DFT results

With PBEsol, we obtain for the W-Mo compound WMo (space group P2/m) a volume of 15.5 Å³/atom.
Calculations on neutral N at an interstitial site in cattierite (cobalt disulfide) (24-atom cell) with PBEsol yield a largest shift of a host atom of 0.512 Å.